Calculated properties

According to r2SCAN, an O atom (bonded to 3 Ga; 3.25 Å from the defect) at an O vacancy holding one H (charge +1; as H on metal; the missing O was bonded to 3 Ga; nearest metals Ga at 1.7 Å, Ga at 2.1 Å, Ga at 2.2 Å, Ga at 3.4 Å and Ga at 3.6 Å) in non-crystalline In-Ga oxide of metal composition In:Ga = 1:5 (remark: such values missed their lab check; a learned potential made the glass; the structure isn't a minimum in HSE06) has a quadrupole coupling C_Q of ¹⁷O of -3.77 MHz and a field-gradient asymmetry η of 0.87. According to LAK on r2SCAN geometries, an O atom (bonded to 3 Ga at 1.83 to 2.08 Å) in amorphous Ga-Zn oxide (Ga:Zn = 5:1) (defect-free, quenched sample 7) (remark: such values missed their lab check; a learned potential made the glass) has a quadrupole coupling C_Q of ¹⁷O of 5.36 MHz. At the r2SCAN level, an O atom (bonded to 1 In, 2 Ga and 1 Zn; 3.37 Å from the defect) at interstitial H (charge -1; as a hydroxyl; nearest metals Ga at 2.4 Å, In at 2.7 Å, Ga at 3.0 Å, Ga at 3.3 Å and Ga at 3.4 Å) in amorphous mixed oxide of indium, gallium and zinc in the atomic proportions 1:4:1 (remark: such values missed their lab check; a learned potential made the glass; metals trap two of the electrons, and in HSE06 such forms are almost never as stable as charge +1; includes a lasting rearrangement of the glass; the sign means little, as η is near 1) shows a quadrupole coupling C_Q of ¹⁷O of 2.15 MHz and a field-gradient asymmetry η of 0.92. According to LAK on r2SCAN geometries, an O atom (bonded to 4 Zn; 2.82 Å from the defect) at an O vacancy holding one H (charge -1; as H on metal; the missing O was bonded to 1 In and 3 Zn; nearest metals Zn at 1.6 Å, Zn at 1.9 Å, In at 2.1 Å, Zn at 2.5 Å and Zn at 3.1 Å) in non-crystalline In-Zn oxide of metal composition In:Zn = 1:5 (remark: such values missed their lab check; a learned potential made the glass; it may ionize in a larger cell; metals trap two of the electrons, and in HSE06 such forms are almost never as stable as charge +1) has a quadrupole coupling C_Q of ¹⁷O of 1.79 MHz. According to LAK on r2SCAN geometries, an O atom (bonded to 1 In and 3 Zn at 1.91 to 2.06 Å) in amorphous mixed oxide of indium, gallium and zinc in the atomic proportions 2:1:2 (defect-free, quenched sample 6) (remark: such values missed their lab check; a learned potential made the glass) has a quadrupole coupling C_Q of ¹⁷O of 2.67 MHz. According to HSE06 on r2SCAN geometries, an O atom (bonded to 1 In, 1 Ga and 2 Zn; to 1 In, 1 Ga and 1 Zn without the defect; 2.52 Å from the defect) at an O vacancy with one H 3.0 Å away (charge -1; as H on metal; the missing O was bonded to 1 In, 1 Ga and 1 Zn; the metals nearest to the vacant site are Zn at 1.6 Å, In at 2.0 Å, Ga at 2.5 Å, Zn at 3.1 Å and Zn at 3.5 Å) in a-InGaZnO4 model prepared by cooling at 270 K/ps (remark: such values missed their lab check; a learned potential made the glass; it may ionize in a larger cell; metals trap two of the electrons, and in HSE06 such forms are almost never as stable as charge +1; includes a lasting rearrangement of the glass) has a quadrupole coupling C_Q of ¹⁷O of -2.18 MHz. According to r2SCAN, an O atom (bonded to 1 In, 1 Ga and 2 Zn; to 1 In, 1 Ga and 1 Zn without the defect; 2.81 Å from the defect) at an O vacancy holding one H (charge -1; as H on metal; the missing O was bonded to 2 In, 1 Ga and 1 Zn; nearest metals In at 1.8 Å, In at 2.2 Å, Ga at 2.4 Å, Zn at 2.8 Å and Zn at 3.4 Å) in amorphous In-Ga-Zn oxide (In:Ga:Zn = 2:1:3) (remark: such values missed their lab check; a learned potential made the glass; it may ionize in a larger cell; metals trap two of the electrons, and in HSE06 such forms are almost never as stable as charge +1; includes a lasting rearrangement of the glass) has a quadrupole coupling C_Q of ¹⁷O of 4.02 MHz and a field-gradient asymmetry η of 0.38. According to HSE06 on r2SCAN geometries, an O atom (neighbours Zn at 2.10 Å (which has 4 O), In at 2.19 Å (5 O), Zn at 2.21 Å (5 O), In at 2.30 Å (6 O); 2.35 Å from the defect) at an O vacancy (charge +2; the missing O was bonded to 2 In and 2 Zn; nearest metals Zn at 2.1 Å, In at 2.3 Å, Zn at 2.5 Å, In at 3.0 Å and In at 3.6 Å) in non-crystalline In-Zn oxide of metal composition In:Zn = 1:1 (remark: such values missed their lab check; a learned potential made the glass; includes a lasting rearrangement of the glass) has a quadrupole coupling C_Q of ¹⁷O of 2.56 MHz and a field-gradient asymmetry η of 0.73.